DFT results

- hydroxyl-terminated α-Al2O3(0001) (15.3 μ-OH/nm²), band of the O-H stretch of hydrogen-bonded OH bonded to two Al and Hf (the lower in wavenumber of 2 such; one mode per cell) at the reacting site after the step O-H* + Hf(OMe)4 → O-Hf(OMe)3* + MeOH, simulation cell of 1.4 nm²: rev-vdW-DF2 (remark: not checked against measurements; the product may have lower forms) infrared intensity (per cell, field normal to the surface) 0.9 km/mol
- SiO2(101) (α-cristobalite, 4.9 single silanols/nm²), band of the bend of OH bonded to Hf and Si (one mode per cell) at the reacting site before the step O-HfCl3* + iPrOH → O-HfCl2(OiPr)* + HCl (earlier: HfCl4 binds at O-H and loses Cl as HCl), simulation cell of 1.6 nm²: DFT (PBEsol) (remark: not checked against measurements) infrared intensity (per cell, field normal to the surface) 82 km/mol
- uncovered (110) face of molybdenum, band of the C-C stretch of CH bonded to two C and two Mo (mixed with the bend of CH bonded to two C and three Mo; bend of CH bonded to two C and two Mo; one mode per cell) at the reacting site after the step Pt(MeCp)Me3 → Pt(MeCp)Me2* + Me*, simulation cell of 1.1 nm²: rev-vdW-DF2 (remark: not checked against measurements; other bonds also changed, which the equation doesn't show; the product may have lower forms) infrared intensity (per cell, field normal to the surface) 0.2 km/mol
- β-Si3N4(0001) with NH2 and NH coverages of 6.0 and 6.0 nm⁻², band of the antisymmetric Hf-N stretch of NH2 bonded to Hf (mixed with the rock of NH2 bonded to Hf; the lower in wavenumber of 2 such; one mode per cell) at the reacting site after the step N-H* + N-Hf(NH2)3* → (N)2Hf(NH2)2* + NH3 (earlier: HfCl4 binds at N-H and loses Cl as HCl, then NH3 replaces the grafted group's Cl with NH2, releasing HCl (three times)), simulation cell of 1.5 nm²: r²SCAN+rVV10 (remark: not checked against measurements; the product may have lower forms) infrared intensity (per cell, field normal to the surface) 8.0 km/mol
- amorphous InGaZnO4 with 6.9 OH per nm², band of the rock of CH3 bonded to C (mixed with the twist of CH2 bonded to C and Zn; the higher in wavenumber of 2 such; one mode per cell) at the reacting site before the step O-H* + O-ZnEt* → (O)2Zn* + C2H6 (earlier: ZnEt2 binds at O-H and loses Et as C2H6), 1.2 nm² cell: rev-vdW-DF2 (remark: not checked against measurements; one small patch, and a learned potential made the glass) infrared intensity (per cell, field normal to the surface) 0.0 km/mol
- hydroxylated (-111)-oriented monoclinic HfO2 surface with 2.3 × 10¹⁴ terminal and 2.3 × 10¹⁴ bridging OH per cm², band of the Hf-O stretch of O bonded to Hf and Si (mixed with the antisymmetric Hf-O stretch of O bonded to three Hf and Si; Si-O stretch of O bonded to three Hf and Si; one mode per cell) at the reacting site after the step O-H* + Si(nPr)Cl3 → O-Si(nPr)Cl2* + HCl, simulation cell of 1.3 nm²: rev-vdW-DF2 (remark: not checked against measurements; the product may have lower forms) infrared intensity (per cell, field normal to the surface) 21 km/mol
- Si(111), with one OH on each top Si atom, band of the antisymmetric Si-C stretch of CH3 bonded to Si (mixed with the rock of CH3 bonded to Si; 2 modes per cell) at the reacting site after the step O-H* + SiMe3(NMe2) → O-SiMe3* + HNMe2, 1.2 nm² cell: r²SCAN+rVV10 (remark: not checked against measurements; an idealized termination; the product may have lower forms) infrared intensity (per cell, field normal to the surface) 0.0 km/mol